Simulation summary

r2SCAN run on hexagonal Sc10As3Se3 (space group P-62m, #189), point defect As_Sc^0 (5-fold site), supercell size: 32 atoms finished: density of states within about 0.4 eV of the Fermi level = 0.708 states/eV per atom
r2SCAN run on Ta2CrS6 (space group C2/m) finished: density of states within about 0.2 eV of the Fermi level = 0.263 states/eV per atom, spin polarisation near the Fermi level = -47.84 %, largest spin moment on one atom = 2.649 μB
HSE06 run on tetragonal Fe3Pt2Ni5 (space group P4/mmm, #123) (remark: doubtful: it includes the strain energy of another functional's geometry) finished: energy of formation = -0.16 eV per atom
HSE06 run on Na2Sb2SeS3 (space group Pm) finished: computed band gap = 1.55 eV